polar orthorhombic (Pca21) Hf0.5Zr0.5O2 with Al on 6.25% of the cation sites and compensating vacancies on 1.56% of the O sites, clamped to the polar phase's (111) plane at -1% biaxial strain, in its own lowest orientation, one quasi-random Hf15Zr15Al2O63 cell | HSE06 on r²SCAN+rVV10 geometries (remark: not checked against measurements) | energy relative to the polar Pca21 film: 0.0 meV per formula unit
reaction of the H<sub>2</sub>PO<sub>4</sub>⁻ anion with SiF<sub>3</sub>–OSiH<sub>3</sub> (model compound for SiO<sub>2</sub>) that cleaves the Si–O linkage in water, with 3 extra explicit water molecules and 1 M etchant, via an associative route | LC-ωPBE-D3(BJ)/SMD//B3LYP-D4 (remark: this method missed its lab check) | Gibbs energy of the fourth intermediate relative to the separated reactants (adduct, 25 °C): -7.7 kJ/mol | Gibbs energy of the fifth transition state relative to the separated reactants (Si-O breaks, 25 °C): 8.4 kJ/mol | Gibbs energy of the product complex relative to the separated reactants (25 °C): -5.8 kJ/mol
m-hafnia, Ta at the Hf position, lowest-energy structure taken separately for each charge | hybrid DFT (HSE06) (remark: not checked against measurements) | lowest principal value of the elastic dipole (positive if it expands the crystal) (charge +1, Fermi level at the valence band top): -8.1 eV | middle principal value of the elastic dipole (positive if it expands the crystal) (charge +1, Fermi level at the valence band top): -4.2 eV | highest principal value of the elastic dipole (positive if it expands the crystal) (charge +1, Fermi level at the valence band top): -2.3 eV
P21/c-phase Hf<sub>0.5</sub>Zr<sub>0.5</sub>O<sub>2</sub> with 6.25% of cation sites Al, 6.25% of cation sites Sc and 3.12% of O sites vacant to compensate charge, relaxed lattice parameters and positions (zero stress), one Hf<sub>14</sub>Zr<sub>14</sub>Al<sub>2</sub>Sc<sub>2</sub>O<sub>62</sub> SQS, no configurational averaging | HSE06 on r²SCAN+rVV10 geometries (remark: not checked against measurements; a more distorted form of the stress-free polar phase is lower) | highest filled level relative to the polar Pca21 phase's (aligned at the anions): -0.04 eV | lowest empty level relative to the polar Pca21 phase's (aligned at the anions): 0.12 eV